At the HSE06 hybrid DFT level, charge-compensated Ga/Sc co-doped polar orthorhombic ZrO2 (Pca2_1) with Ga on 6.25% and Sc on 6.25% of cation sites and vacancies on 3.12% of O sites (stress-free, one Zr28Ga2Sc2O62 SQS, monodomain, 1 = long axis, 3 = polarization direction with fluorite as the nonpolar reference) (remark: not checked against measurements; the polar phase is strongly distorted; uncertain, as one strain is very soft) shows a piezoelectric charge coefficient (d31) of 4.9 pm/V, a piezoelectric charge coefficient (d32) of -5.5 pm/V, a piezoelectric charge coefficient (d15) of -3.3 pm/V and a piezoelectric charge coefficient (d24) of 20.8 pm/V.